{"compound": "vacancy-compensated Ca-doped Pca2₁ Hf0.25Zr0.75O2, Ca on 6.25% of cation sites and vacancies on 3.12% of O sites", "system": "stress-free, Zr23Hf7Ca2O62 SQS supercell, one configuration", "method": "HSE06 on r2SCAN+rVV10 geometries", "remark": "not checked against measurements", "calculated VBM–CBM gap (counting any defect levels) [eV]": 5.0}
{"compound": "AlN", "system": "nitrogen vacancy defect adjacent to yttrium incorporated on the aluminum sublattice (Vac_N–Y_Al), charge 0, spin 1/2, about Cs symmetry, nucleus: Al with 3 N at 1.86 to 1.93 Å, 2.98 Å from the atom with the most spin, mean of 2 alike", "method": "PBEsol on HSE06 geometries", "remark": "the sign means little, as η is near 1", "²⁷Al quadrupolar coupling constant [MHz]": -5.71}